- gas-phase dissociative ionization e⁻ + Hf(NH2)(NMe2) → Hf(NMe2)⁺ + NH2 + 2 e⁻: PBE0-D3(BJ)//ωB97X-D3(BJ) (remark: not checked against measurements) thermodynamic threshold (T = 0 K) 10.23 eV
- the gas-phase ion-pair formation e⁻ + CFBr2 → CBr2⁺ + F⁻ + e⁻: CCSD(T)//ωB97X-D3(BJ) (remark: not checked against measurements) thermodynamic threshold (T = 0 K) 9.62 eV
- the gas-phase ion-pair formation e⁻ + InMe(hfac) → In(hfac)⁻ + CH3⁺ + e⁻, hfac: hexafluoroacetylacetonato: PBE0-D3(BJ)//ωB97X-D3(BJ) (remark: not checked against measurements) thermodynamic threshold (T = 0 K) 9.05 eV
- gas-phase dissociative ionization e⁻ + Mo(NtBu)2H → Mo(NtBu)2 + H⁺ + 2 e⁻: r2SCAN-D4//ωB97X-D3(BJ) (remark: not checked against measurements; a ground state's spin is unsure) thermodynamic threshold (T = 0 K) 16.69 eV
- gas-phase dissociative ionization e⁻ + BH2(NEt2) → BH2 + NEt2⁺ (rearranged) + 2 e⁻: ωB97M-V//ωB97X-D3(BJ) (remark: not checked against measurements) thermodynamic threshold (T = 0 K) 10.72 eV
- gas-phase dissociative ionization e⁻ + HfF(NMe2) → HfF⁺ + NMe2 + 2 e⁻: CCSD(T)//ωB97X-D3(BJ) (remark: not checked against measurements) thermodynamic threshold (T = 0 K) 11.21 eV
- the gas-phase dissociative electron attachment e⁻ + SnClBr2 → SnClBr + Br⁻: ωB97M-V//ωB97X-D3(BJ) (remark: not checked against measurements) thermodynamic threshold (T = 0 K) -1.91 eV
- the gas-phase dissociative ionization e⁻ + GeMeBr → GeMe + Br⁺ + 2 e⁻: B2GP-PLYP-D3(BJ)//ωB97X-D3(BJ) (remark: not checked against measurements) thermodynamic threshold (T = 0 K) 15.25 eV
- the gas-phase dissociative electron attachment e⁻ + IrI(CO)3 → IrI(CO)2⁻ + CO: r2SCAN-D4//ωB97X-D3(BJ) (remark: not checked against measurements) thermodynamic threshold (T = 0 K) -0.62 eV
- the gas-phase dissociative electron attachment e⁻ + SiOF(OH) → SiF(OH) + O⁻: r2SCAN-D4//ωB97X-D3(BJ) (remark: not checked against measurements) thermodynamic threshold (T = 0 K) 4.16 eV
- the gas-phase dissociative electron attachment e⁻ + PMe2(OSiMe3) → PMe2 + OSiMe3⁻: ωB97M-V//ωB97X-D3(BJ) (remark: not checked against measurements) thermodynamic threshold (T = 0 K) 1.44 eV
- gas-phase DEA channel GeH(NH2)3 + e⁻ → GeH(NH2)2 + NH2⁻: r2SCAN-D4//ωB97X-D3(BJ) (remark: not checked against measurements) thermodynamic threshold (T = 0 K) 2.89 eV